Simulation summary

With HSE06-D3(BJ)//r2SCAN+rVV10 with a ωB97M-V cluster correction, we obtain for the etch step (*O)2SiF2 + H(g) → (*O)SiF2• + *OH (H• breaking the Si-O back bond, from the O side; once the site has reacted with 1 HF) on OH-functionalized amorphous SiO2 at 4.1 OH/nm² (initial bonds (Å) of one Si at the site: F 1.57, F 1.58, O 1.60, O 1.61, bond broken: 1.61 Å, cell area: 1.45 nm²) (remark: not checked against measurements; one patch of a glass that a learned potential made; one site of one small amorphous model; the surface is metastable, as it has a lower form) an energy of adsorption before reaction (negative = favourable) of -0.03 eV.
Calculations on an In atom (bonded to 6 O; 2.64 Å from the defect) at interstitial H (charge +1; as a hydroxyl; nearest metals Zn at 2.4 Å, In at 2.5 Å, In at 2.6 Å, In at 2.7 Å and Zn at 2.8 Å) in indium zinc oxide (amorphous, 2 In per 1 Zn) with r²SCAN (remark: such values missed their lab check, which had only other elements; a learned potential made the glass) yield a quadrupole coupling constant C_Q of ¹¹⁵In of -284 MHz and an electric-field-gradient (EFG) asymmetry η of 0.61.
With HSE, we obtain for S on O's site next to Sn on Hf's site in monoclinic HfO2 (P21/c) (charge -1, spin 1/2, on the O site with 3 Hf at a mean 2.08 Å, about C1 symmetry, nucleus: O with 3 Hf at 2.09 to 2.24 Å and 1 Sn at 2.13 Å, 2.13 Å from the atom with the most spin) (remark: this charge is never the stable one) a smallest-magnitude principal value of the ¹⁷O hyperfine tensor of -77.6 MHz, an intermediate-magnitude principal value of the ¹⁷O hyperfine tensor of -77.9 MHz, a ¹⁷O principal hyperfine coupling constant (largest in magnitude) of -105 MHz and a core contribution to the ¹⁷O Fermi contact term of 6.06 MHz.
With GGA-PBEsol, we obtain for Ir randomly substituted for Ta in cubic Ta (Im-3m) (defect-to-lattice-site ratio 3.0:100) a mass per unit volume of 17.3 g/cm3 and a relative volume difference from the pristine crystal with the same number of sites (uncertain by 0.5 percentage points or more) of -0.9 %.
Calculations on the reaction O-Ga(NMe2)2* + H2O → O-Ga(NMe2)(OH)* + HNMe2 (co-reactant's ligand exchange; following O-H* + Ga(NMe2)3 → O-Ga(NMe2)2* + HNMe2; the grafted Ga is bonded to one O and one OH of the surface) on hydroxylated rutile SnO2(110) with 4.7 terminal OH and 4.7 bridging OH per nm² (surface cell area 1.29 nm²) with r2SCAN+rVV10 (remark: sensitive to the slab's thickness; the reference surface relaxed to a lower form; the starting surface has a lower form; the surface rearranged as it relaxed) yield a R(Ga-O) in the transition-state geometry, new bond of 1.89 Å, a R(H-O) in the transition-state geometry, new bond of 1.20 Å, a R(H-N) in the transition-state geometry, new bond of 1.73 Å, a R(O-H) in the transition-state geometry, shorter of the two bonds broken of 1.03 Å, a transition-state interatomic distance of the O–H bond broken in the reaction, larger of two values of 1.25 Å and a R(Ga-N) in the transition-state geometry, bond broken of 1.91 Å.
Calculations on the reactant complex of the gas-phase abstraction Al(CH3CH(CH3)O)(CH3)2 + Br → Al(CH3CH(CH2)O)(CH3)2 + HBr (multiplicity = 2) with r2SCAN-D4//ωB97X-D3(BJ) (remark: not checked against measurements) yield a 298 K enthalpy referenced to the isolated reactants of -153.5 kJ mol⁻¹.
With HSE06 on r2SCAN geometries, we obtain for Si on In's site at the perfect screw dislocation in InP (F-43m) (Burgers vector 1/2⟨110⟩, line along ⟨110⟩, core structure: glide set, reconstructed with a double period, one defect per 16.7 Å of line) (remark: not checked against measurements) a thermodynamically stable defect charge state at the core, midgap Fermi level of 1 e, a ground-state charge of the defect in bulk material away from the dislocation, EF at the middle of the band gap of 1 e and a charge transition level ε(+1/-1) at the dislocation core, relative to the bulk VBM of 1.17 eV.
With r2SCAN ΔSCF, we obtain for an O atom (neighbours Ga at 1.80 Å (which has 4 O), Ga at 1.84 Å (5 O), Zn at 2.01 Å (4 O)) in gallium zinc oxide (amorphous, 1 Ga per 2 Zn) (undefected host, quenched structure no. 4) (remark: not checked against measurements; a learned potential made the glass) an oxygen 1s core-level binding energy minus its mean value in the film without defects of -0.49 eV.